DFT results

According to r2SCAN+D3(BJ), Ga₃Mg₅Sr₂ (space group Amm2, #38) (remark: doubtful: it includes the strain energy of another functional's geometry) has an energy of formation of -0.28 eV/atom. According to PET-OMAD-S (machine-learned potential), AlZnAgSc (space group F4̄3m, #216) has an energy of formation of -0.36 eV/atom. At the r2SCAN level, Hg₄SSe₂Te (space group P4/mmm, #123) (remark: doubtful) shows an energy of formation of -0.06 eV/atom. At the revTPSS level, Bi₂Pt₂LaBa (space group P3̄m1, #164) (remark: doubtful: it includes the strain energy of another functional's geometry) shows an energy of formation of -0.81 eV/atom. According to PET-OMAD-S (machine-learned potential), Ga₂Al₂NAs₃ (space group Cm, #8) has an energy of formation of -0.34 eV/atom. According to HSE06, Ga2AlSb2As (space group Imm2) (remark: doubtful: it includes the strain energy of another functional's geometry) has an energy of formation of -0.33 eV/atom. According to SevenNet-l3i5 (machine-learned potential), LiNaS₂ (space group P6̄m2, #187) has an energy of formation of -0.80 eV/atom. According to LDA, LaIrPt (space group Imma) has an energy of formation of -0.90 eV/atom. According to PBEsol, Al₇P₂As₂Sb₃ (space group I4̄m2, #119) has an energy of formation of -0.29 eV/atom. According to r2SCAN, Ag₂GeS₂Te (space group Cmc2₁, #36) has an energy of formation of -0.23 eV/atom. At the LDA level, LiNa₃H₄ (space group Pm3̄m, #221) shows an energy of formation of -0.32 eV/atom. According to r2SCAN, Na₃PS₄ (sodium thiophosphate) (space group Pmn2₁, #31) has an energy of formation of -1.02 eV/atom. According to PET-OMAD-S+D3(BJ) (machine-learned potential), HgHCl (space group P1, #1) has an energy of formation of -0.33 eV/atom. According to HSE06, Ti₄N₃ (space group I4/mmm, #139) (remark: doubtful: it includes the strain energy of another functional's geometry) has an energy of formation of -1.65 eV/atom. At the rVV10 level, SnZrS₂Te₂ (space group P3m1, #156) shows an energy of formation of -0.73 eV/atom. At the r2SCAN+SOC level, MoTaN₂ (space group Pmm2, #25) shows an energy of formation of -0.87 eV/atom. According to PBEsol, In₈Au₃Ni (space group Pm3̄m, #221) has an energy of formation of -0.22 eV/atom. At the LDA level, ZnMgSr₂N (space group P4/mmm, #123) shows an energy of formation of -0.54 eV/atom. According to MS-PBEl, PtTa (space group P4/nmm, #129) has an energy of formation of -0.65 eV/atom. At the HSE06 level, Sr4NiPtCu2P4 (space group Imm2) shows an energy of formation of -0.99 eV/atom. At the r2SCAN level, Ti₂Ge₃C₅ (space group R3m, #160) shows an energy of formation of 0.06 eV/atom. At the PET-MAD-S 1.6 (machine-learned potential) level, ZnMgSSe (space group P6₃mc, #186) shows an energy of formation of -1.26 eV/atom. According to HSE06, AlSc₂YN₄ (space group Pmmm, #47) has an energy of formation of -1.69 eV/atom. According to HSE06, TiTa2C2 (space group Immm) has an energy of formation of -0.79 eV/atom.